According to DD-PBE0 on HSE06 geometries, a germanium monovacancy paired with an arsenic-on-germanium substitution (V_Ge–As_Ge) in rutile germania (charge -2, spin 1/2, about C1 symmetry, nucleus: Ge with 6 O at 1.87 to 1.92 Å, 1.92 Å from the atom with the most spin) (remark: the isotropic part lacks core polarization) has an a_iso(⁷³Ge) of 10.9 MHz and a ⁷³Ge axial hyperfine parameter b (defined by A∥ = a + 2b) of 0.27 MHz.
At the r2SCAN on HSE06 geometries level, In on Ge's site next to a vacancy of Ge in diamond-cubic Ge in Fd-3m (at the measured lattice, charge 0, spin 1/2, about C2h symmetry, nucleus: Ge with 4 Ge at 2.45 to 2.46 Å, 6.34 Å from the atom with the most spin, mean of 2 alike) (remark: probably depends on the cell's size; sensitive to the k-mesh; the isotropic part lacks core polarization) shows an a_iso(⁷³Ge) of -6.72 MHz and a ⁷³Ge axial hyperfine parameter b (defined by A∥ = a + 2b) of -0.17 MHz.